{"formula": "LaNiIn4", "sg": "Cmcm", "xc": "r²SCAN", "heat of formation [eV/atom]": -0.5}
{"formula": "Cs8Mo3AsO16", "sg": "P-1, no. 2", "xc": "r2SCAN+U", "heat of formation [eV/atom]": -2.1}
{"formula": "wolframite-type GaTaO4", "sg": "P2/c", "xc": "HSE", "heat of formation [eV/atom]": -2.5}
{"formula": "Sr7Cu16MgO24", "sg": "P1, no. 1", "xc": "r2SCAN+U", "heat of formation [eV/atom]": -1.5}
{"formula": "Ir5Sn4I2", "sg": "P-3m1, no. 164", "xc": "r²SCAN", "heat of formation [eV/atom]": -0.1}
{"formula": "Be3AlPON4", "sg": "P2_1, no. 4", "xc": "r2SCAN+rVV10", "heat of formation [eV/atom]": -1.7}
{"formula": "Ta3C2", "sg": "Fddd", "xc": "r²SCAN", "heat of formation [eV/atom]": -0.7}
{"formula": "Zr5In2B8", "sg": "P-6m2, no. 187", "xc": "GGA-PBEsol", "heat of formation [eV/atom]": -0.9}